Simulation summary

| compound | symmetry | method | result |
|---|---|---|---|
| LaMgSn2 | No. 123 | r²SCAN | absorptive part of the interband relative permittivity at 0.5 eV 62; absorptive part of the interband relative permittivity at 0.75 eV 46; absorptive part of the interband relative permittivity at 1 eV 29; absorptive part of the interband relative permittivity at 1.25 eV 22; absorptive part of the interband relative permittivity at 1.5 eV 16; absorptive part of the interband relative permittivity at 2 eV 13 |
| Ti2TaMo | No. 71 | r²SCAN | enthalpy of formation -0.08 eV/atom |
| ScMg2Ni | Cmcm | r²SCAN | intraband plasma frequency 4.27 eV; Fermi-surface rms average of vF 4.44 ×10⁵ m/s; ρλ 12.7 ×10⁻¹⁶ Ω m²; minimum plasma frequency 3.93 eV; ħω_p (max) 4.79 eV; electrical resistivity times electron mean free path (ρ·λ) for transport along the best axis 10.4 ×10⁻¹⁶ Ω m² |
| YIrSi | P21/c | r²SCAN | absorptive part of the interband relative permittivity at 3 eV 14; absorptive part of the interband relative permittivity at 5 eV 8.4 |